First-principles data

r²SCAN ΔSCF gives the complex formed by silicon at the lanthanum position and germanium at the lanthanum position in A-lanthana (charge 0, atom: O with 1 Si at 1.64 Å and 3 La at 2.53 to 3.26 Å, 1.6 Å from the defect) (remark: such values missed their lab check) an O 1s core-level shift relative to the same site in the perfect crystal of 0.80 eV, a ΔE_B(O 1s) relative to the perfect-crystal O site average of 0.94 eV, an initial-state term of ΔE_B(O 1s) (defective minus perfect crystal, same site) of 0.16 eV and a ΔE_B(O 1s) due to final-state effects (vs. the same site in the pristine host) of 0.64 eV.
r²SCAN ΔSCF predicts that an O atom (bonded to 4 Al at 1.84 to 2.08 Å; 2.5 Å from the defect's centre; 4.4 Å into the amorphous Al2O3 from the electrode's outer plane) at an O vacancy (3.7 Å into the amorphous Al2O3 from the electrode's outer plane) in a stack of Mo(110)/a-Al2O3/Mo(110) stack with 6.2 extra O atoms per nm² (remark: atoms' shifts narrowly missed their lab check; one small model of the interface; the stack has a lower, rebuilt form; the shift's zero is unsure by a few tenths of an eV) has an O 1s core-level shift relative to the mean binding energy 3 to 5.5 Å from the metal in defect-free amorphous Al2O3 of 1.23 eV.
PBEsol ΔSCF on r²SCAN geometries predicts that an O atom (bonded to 3 Hf at 1.99 to 2.19 Å; 2.2 Å from the defect's centre; 3.6 Å into the amorphous HfO2 from the electrode's outer plane) at interstitial F (1.7 Å into the amorphous HfO2 from the electrode's outer plane) in a stack of non-crystalline HfO2 confined between the (001) faces of two TiN electrodes (remark: atoms' shifts narrowly missed their lab check; one small model of the interface; the stack has a lower, rebuilt form; includes a wider rearrangement of the stack; atoms move off their sites) has a change in the same atom's O 1s binding energy on introducing the defect of -0.19 eV, an O 1s initial-state shift referenced to the same atom without the defect of -0.55 eV and a final-state contribution to the O 1s core-level shift relative to the same atom without the defect of 0.36 eV.
r²SCAN ΔSCF gives the complex formed by interstitial lithium and titanium at the hafnium position in monoclinic hafnia (charge +1, atom: O with 1 Ti at 1.95 Å, 1 Li at 2.10 Å and 2 Hf at 2.15 to 2.21 Å, 2.0 Å from the defect) (remark: such values missed their lab check) an O 1s core-level shift relative to the same site in the perfect crystal of 0.29 eV, a ΔE_B(O 1s) relative to the perfect-crystal O site average of 0.05 eV, an initial-state term of ΔE_B(O 1s) (defective minus perfect crystal, same site) of 0.58 eV and a ΔE_B(O 1s) due to final-state effects (vs. the same site in the pristine host) of -0.29 eV.
PBEsol ΔSCF on HSE06 geometries predicts that an O atom (bonded to 1 Si at 1.63 Å and 1 Hf at 1.96 Å with an angle of 128°; 4.2 Å from the defect's centre; 2.0 Å into the amorphous SiO2 from the SiO2/HfO2 interface nearest the channel's upper face) at a Si dangling bond (backed by two Si and one Ge) with added Cl (charge 0; 0.5 Å into the amorphous SiO2 from the Si0.75Ge0.25/SiO2 interface at the channel's upper face) in a stack of HfO2/SiO2 on s-Si0.75Ge0.25(001) (pseudomorphic to Si) (remark: atoms' shifts narrowly missed their lab check; one small model of the interface; the alloy is an ordered stand-in; without the defect, a final state kept from drawing electrons into an empty level; a final state kept from drawing electrons into an empty level) has a change in the same atom's O 1s binding energy on introducing the defect of -0.09 eV, an O 1s initial-state shift referenced to the same atom without the defect of -0.04 eV and a final-state contribution to the O 1s core-level shift relative to the same atom without the defect of -0.05 eV.
LAK ΔSCF on r²SCAN geometries predicts that an O atom (neighbours Zn at 1.96 Å (which has 4 O), In at 2.18 Å (5 O), In at 2.19 Å (6 O), In at 2.20 Å (5 O); 2.42 Å from the defect) at an O vacancy (charge +2; the missing O was bonded to 2 In and 2 Zn; nearest metals Zn at 2.1 Å, In at 2.4 Å, Zn at 2.5 Å, In at 2.7 Å and In at 3.2 Å) in amorphous In-Zn-O with In:Zn = 2:1 (remark: not checked against measurements; a learned potential made the glass; without the cell's charged background, about 0.2 eV higher per unit of positive charge) has an oxygen 1s core-level binding energy minus its mean value in the film without defects of 0.17 eV.
PBEsol ΔSCF on HSE06 geometries gives an O atom (bonded to 3 Si at 1.77 to 1.79 Å; 4.8 Å from the defect's centre; 4.2 Å into the amorphous SiO2 from the interface) at an O vacancy (charge +2; 1.3 Å into the amorphous SiO2 from the interface) in a stack of β-Ga2O3(-201) capped with amorphous SiO2 (remark: atoms' shifts narrowly missed their lab check; one small model of the interface; includes a wider rearrangement of the stack; atoms move off their sites; includes this model's interface dipole) a core-level O 1s binding-energy shift relative to the mean line inside the β-Ga2O3 without the defect of 3.89 eV, an initial-state part of the O 1s shift (relative to the mean line inside the β-Ga2O3 without the defect) of 2.75 eV and a final-state (screening) part of the O 1s shift (relative to the mean line inside the β-Ga2O3 without the defect) of 1.14 eV.
LAK ΔSCF on r²SCAN geometries gives the O atom (of those within 4 Å) whose 1s level changes most at interstitial H (charge -1) in a-InGaZnO4 model prepared by cooling at 3 K/ps (remark: not checked against measurements; a learned potential made the glass; without the cell's charged background, about 0.2 eV higher per unit of positive charge; most sites include a lasting rearrangement of the glass; most sites probably have a lower form) a mean O 1s core-level binding-energy shift over 31 sites (relative to the O mean in the defect-free film) of -0.31 eV, a shift in O 1s core-electron binding energy (ΔCEBE) from the O average of the film without defects, minimum of 31 sites of -1.16 eV, an O 1s chemical shift with respect to the average O 1s binding energy in the defect-free film, highest of 31 sites of 0.75 eV and an O 1s core-level binding energy shift relative to the O average in the defect-free film, averaged over the 5 sites bonded to 1 In and 2 Ga of -0.26 eV.
r²SCAN ΔSCF on HSE06 geometries gives an O atom (bonded to 1 Si at 1.58 Å and 1 Hf at 2.00 Å with an angle of 125°; 3.7 Å from the defect's centre; 0.7 Å into the amorphous SiO2 from the interface) at an O vacancy with added 2 F (charge 0; 0.7 Å into the orthorhombic Hf0.5Zr0.5O2 from the interface) in a stack of o-Hf0.5Zr0.5O2(100)/a-SiO2 heterostructure (remark: atoms' shifts narrowly missed their lab check; one small model of the interface; the alloy is an ordered stand-in; includes this model's interface dipole) an O 1s XPS shift relative to the mean line of pristine orthorhombic Hf0.5Zr0.5O2 of -0.39 eV.
r²SCAN ΔSCF predicts that the complex formed by silicon at the indium position and oxygen at the phosphorus position in zinc-blende indium(III) phosphide (charge 0, atom: O with 1 Si at 1.62 Å and 1 In at 2.25 Å, part of the defect) (remark: such values missed their lab check; one k-point can split like atoms by about 0.3 eV) has an O 1s XPS chemical shift vs. O on the P site (q = +1) of -0.50 eV, an initial-state contribution to the O 1s core-level shift relative to substitutional O on the P site in charge state +1 of -1.37 eV and an O 1s XPS shift due to final-state effects (referenced to oxygen substituting for phosphorus in the +1 charge state) of 0.87 eV.
r²SCAN ΔSCF gives an O atom (bonded to 2 Si at 1.57 to 1.59 Å with an angle of 154°; 2.5 Å from the defect's centre; 3.4 Å into the amorphous SiO2 from the electrode's outer plane) at interstitial O (1.8 Å into the amorphous SiO2 from the electrode's outer plane) in a stack of TiN(001)/a-SiO2/TiN(001) MIM structure with 1.7 added oxygen atoms per nm² (remark: atoms' shifts narrowly missed their lab check; one small model of the interface) a change in the same atom's O 1s binding energy on introducing the defect of -0.04 eV.
r²SCAN ΔSCF on r²SCAN+rVV10 geometries predicts that an O atom (bonded to S, and to Co of the surface) of intact adsorbed MeSO3H on clean Co(0001) (adsorbate coverage of 1.19 per nm²) (remark: not checked against measurements; at best metastable, as a reacted form is lower) has a core-level O 1s binding-energy shift (relative to O bonded to S in gaseous MeSO3H, 1.43 Å from its heavy neighbour, after adding the adsorbate-free surface's work function) of -1.38 eV, an initial-state part of the O 1s shift (relative to O bonded to S in gaseous MeSO3H, 1.43 Å from its heavy neighbour, after adding the adsorbate-free surface's work function) of 1.20 eV and a final-state (screening) part of the O 1s shift (relative to O bonded to S in gaseous MeSO3H, 1.43 Å from its heavy neighbour, after adding the adsorbate-free surface's work function) of -2.58 eV.